DFT results

Crystal, Case, Method, Remark, O 1s BE shift (initial state only) vs. mean O BE of the defect-free film [eV], "O 1s BE shift (initial state only, same atom, defective minus pristine) [eV]"
amorphous oxide of Ga and Zn in the atomic ratio 1:2, "O atom (bonded to 1 Ga and 3 Zn; 2.83 Å from the defect) at interstitial H (charge -1; as H on metal; nearest metals Zn at 1.7 Å, Ga at 1.8 Å, Ga at 2.7 Å, Zn at 2.8 Å and Zn at 3.0 Å)", r2SCAN, "not checked against measurements; a learned potential made the glass; usually not the lowest form at this charge; includes a lasting rearrangement of the glass; without the cell's charged background, about 0.2 eV higher per unit of positive charge; with the core hole its sign may differ", 0.31, -0.27